YNaSTe [Cmmm] | r²SCAN | volume: 26.5 Å³ per atom